Calculated properties

compound	case	method	remark	result
Al(C2H5)3Cl(ads) on Al3Sc(111) with Al/Sc termination	-	rev-vdW-DF2	-	net charge of the adsorbed species by Bader analysis -0.93 e; ΔWF on adsorption, 1.16 nm² per adsorbate 0.06 eV; highest unscaled harmonic adsorbate frequency ω_max 2990 cm^-1
planar-constrained hexagonal h-Al0.75Sc0.25N with 8.33% of the cations replaced by B	Al32Sc12B4N48 SQS supercell, one configuration, coherent with wurtzite (0001) at -3% biaxial strain	r2SCAN meta-GGA	not checked against measurements	unit-cell dimension a 3.114 angstrom; unit-cell dimension along the c axis 4.827 angstrom
reaction of [WO2(OH)2(H2O)2] with C9H7NO in water to give [WO2(C9H6NO)(OH)(H2O)] and 2 H2O	ligand, in any protonation state: 8-hydroxyquinolinate	ωB97M-V/C-PCM//B3LYP-D4 with no outer waters	not checked against measurements, and ωB97M-V/SMD's mean absolute error on binding constants is 8.1 log units	log K value for the reaction at 25 °C 8.6
amorphous InGaZnO4 of low density (4.75 g/cm³)	O atom (bonded to 1 In and 2 Zn; 2.60 Å from the defect) at interstitial H (charge -1; as a hydroxyl; nearest metals Zn at 2.4 Å, Zn at 2.4 Å, Zn at 2.5 Å, Zn at 2.5 Å and Ga at 2.6 Å)	r2SCAN meta-GGA	such values missed their lab check; a learned potential made the glass; it may ionize in a larger cell; metals trap two of the electrons, and in HSE06 such forms are almost never as stable as charge +1	¹⁷O quadrupole coupling C_Q (eQV_zz/h) 3.75 MHz; electric-field-gradient (EFG) asymmetry η 0.22
the reaction Al(CH3CH(CH2)CH3)F* → Al(CH3CH(CH2)CH3)* + F* on Al/Ir-terminated IrAl(110)	-	rev-vdW-DF2	-	Al-F bond length in the transition state (breaking bond) 2.49 angstrom; magnitude of the imaginary frequency at the transition state in the rigid-slab approximation 149 cm^-1; q_Bader(ads) at the TS 0.32 e; ΔZPE‡ (forward) -0.01 eV
gaseous BF3(SMe2)⁻	doublet, in loosely held pieces, anion of: (dimethyl sulfide)trifluoroboron	ωB97X-D3(BJ)	-	shortest B–F interatomic distance 1.402 angstrom; B-S internuclear distance 1.957 angstrom
boron–cadmium neutral-atom pair in isolation	lowest state identified, atoms colliding head-on, vs. initial relative kinetic energy	scalar-relativistic ωB97M-V	not checked against measurements	turning-point distance for a collision energy of 1 eV 1.842 angstrom; turning-point distance for a collision energy of 3 eV 1.636 angstrom; turning-point distance for a collision energy of 10 eV 1.353 angstrom; turning-point distance for a collision energy of 30 eV 1.078 angstrom; turning-point distance for a collision energy of 100 eV 0.812 angstrom; turning-point distance for a collision energy of 300 eV 0.605 angstrom
SiBr4 on unpassivated C54-TiSi2(001)	associative (non-dissociative) adsorption at 0.64 nm⁻²	r²SCAN+rVV10	partly dissociated, with a bond stretched by over 18%; the thin slab distorts; the surface is metastable, as it has a lower form; at best metastable, as a reacted form is lower in r2SCAN+rVV10	net charge of the adsorbed species by Bader partitioning -1.16 e; adsorbate-induced work-function shift, Δφ 0.65 eV
Si(100)-(2×1), with one Cl on each dimer atom	etch step (*Si)SiCl3 + HCl(g) → *SiH + SiCl4(g) (HCl breaking the last Si-Si back bond; once the site has reacted with 2 HCl), 1.18 nm² cell	HSE06-D3(BJ)//r²SCAN+rVV10	r2SCAN+rVV10 missed its lab check on barriers; a higher saddle may lie on the way; a lower path may exist; includes the strain of a crowded layer; other bonds change too	ΔE‡ relative to the adsorbed state 1.79 eV; energy of the transition state relative to the isolated reactants 1.62 eV; reverse reaction barrier with the products still adsorbed 3.40 eV; overall activation energy with desorption included, taken as the largest climb from any state to a later one 1.81 eV
interfacial N at coincident Ir(111)/Ti(0001)	lowest-energy site, 1 solute atom per 1.02 nm², 16:13 coincidence of surface unit cells, 13.9° in-plane rotation, Ti strained by 2.7% and 2.7%	r2SCAN meta-GGA	an idealized interface, with no sites tried inside the Ti; the interface's composition is only metastable; a lower structure may exist	distance from the N solute to the nearest Ti atom 1.86 angstrom; Voronoi volume VV of solute N 10.9 Å3
Si0.5Ge0.5(100)-p(2×2) (clean, buckled dimers)	one impact of a neutral 25 eV Ar atom, normally incident, aimed 0.68 Å from Ge at depth 4.4 Å and 1.25 Å from Si at depth 5.8 Å, substrate temperature 0 K, depths relative to the highest substrate atom, negative above it	r²SCAN molecular dynamics	one trajectory, not a mean	kinetic energy (KE) of the bombarding particle after 425.2 fs 1.88 eV
amorphous oxide of In and Zn in the atomic ratio 2:1	In atom (bonded to 6 O; 4.00 Å from the defect) at an O vacancy holding one H (charge -1; as H on metal; the missing O was bonded to 3 In and 1 Zn; nearest metals In at 1.8 Å, In at 2.0 Å, Zn at 2.1 Å, In at 3.2 Å and In at 3.4 Å)	r2SCAN meta-GGA	not checked against measurements; a learned potential made the glass; it may ionize in a larger cell; metals trap two of the electrons, and in HSE06 such forms are almost never as stable as charge +1; includes a lasting rearrangement of the glass; without the cell's charged background, about 0.2 eV higher per unit of positive charge; with the core hole its sign may differ	initial-state ΔBE(In 1s) vs. the In mean in the defect-free film -0.01 eV; initial-state contribution to the In 1s binding energy shift, referenced to the same atom with no defect present 0.03 eV